compound & system & functional & remark & energy referenced to the polar Pca21 film [meV per formula unit] \\
\hline
Hf0.5Zr0.5O2:Gd (6.25 cat%) in the monoclinic P21/c phase with compensating V_O on 1.56% of sites & clamped to the polar phase's (001) plane at +1% biaxial strain, in its own lowest orientation, one quasi-random Hf15Zr15Gd2O63 cell & LDA & not checked against measurements & -29.2 \\
Sc-doped tetragonal (P42/nmc) ZrO2 with Sc on 6.25% of cation sites and compensating vacancies on 1.56% of O sites & clamped to the polar phase's (111) plane at +1% biaxial strain, in its own lowest orientation, one quasi-random Zr30Sc2O63 cell & LDA & the same calculation in r2SCAN+rVV10 missed its lab check & -2.1 \\
germanium-doped ZrO2, antipolar orthorhombic phase (Pbca), dopant concentration 6.25% of cation sites & clamped to the polar phase's (111) plane at 0% biaxial strain, in its own lowest orientation, one quasi-random Zr30Ge2O64 cell & r2SCAN & not checked against measurements & 27.0 \\
polar orthorhombic ZrO2 (space group 29) with cation-site Ba at 3.12% and compensating O vacancies on 1.56% of the O sublattice & clamped to the polar phase's (111) plane at +1% biaxial strain, in its own lowest orientation, one quasi-random Zr31BaO63 cell & LDA & not checked against measurements & 0.0 \\
tetragonal polymorph of ZrO2 (P42/nmc) & clamped to the polar phase's (111) plane at -1% biaxial strain, in its own lowest orientation & r²SCAN+rVV10 & this method missed its lab check & 22.6 \\
Al-doped tetragonal (P42/nmc) ZrO2 with Al on 6.25% of cation sites and compensating vacancies on 1.56% of O sites & clamped to the polar phase's (001) plane at -2% biaxial strain, in its own lowest orientation, one quasi-random Zr30Al2O63 cell & PBEsol & the same calculation in r2SCAN+rVV10 missed its lab check & -8.3 \\
cerium-doped tetragonal-phase HfO2 (P42/nmc), doping level 6.25% of cation sites & clamped to the polar phase's (001) plane at -2% biaxial strain, in its own lowest orientation, one quasi-random Hf30Ce2O64 cell & r2SCAN & the same calculation in r2SCAN+rVV10 missed its lab check & 61.1 \\
Hf0.5Zr0.5O2:Sc (6.25 cat%) in the monoclinic P21/c phase with compensating V_O on 1.56% of sites & clamped to the polar phase's (111) plane at -1% biaxial strain, in its own lowest orientation, one quasi-random Hf15Zr15Sc2O63 cell & HSE06 on r²SCAN+rVV10 geometries & not checked against measurements; the monoclinic phase is strongly distorted & -1.9 \\